Computed values

Crystal & System & Method & Atomic charge of Ni from Bader analysis [e] & Total net charge on the ligands (Bader) [e] & Outward movement of the Ni atom [Å] & Shortest nickel–surface bond length [Å] & Number of surface bonds retained by the Ni atom \\
\hline
NiCl₂(101̄4) with one added NiCl₂ unit & added Ni atom (originally bonded to 4 Cl) carrying 2 CH3 (the surface has 2 Cl fewer), cell area 1.44 nm² & r2SCAN+rVV10 & 0.60 & -0.34 & 0.21 & 2.45 & 2 \\